Calculated properties

4H-SiC (space group P63mc), Fe_{Si} center, at the h site of the Si sublattice in 4H, 0 charge state, total spin 2, near-Cs symmetry by HSE06 => spin population summed over all C atoms 0.12 electrons, spin population summed over all Fe atoms 3.65 electrons, spin population summed over all Si atoms 0.23 electrons